Computed values

HoIr3Ge7 in R-3c, (11-26) surface
functional: r2SCAN+rVV10
workfunction: 4.66 eV

strontium azide in Fddd, no. 70
functional: HSE06
calculated smallest direct band-gap energy Eg,dir: 5.00 eV